Calculated properties

When Y3AsN4 (I-43m) is calculated with DFT-r2SCAN, the E_f is -1.38 eV per atom. When the (130) surface of MgBe4TeSe4 (I-4) is calculated with r2SCAN+rVV10, the γ_surf is 0.75 J m⁻².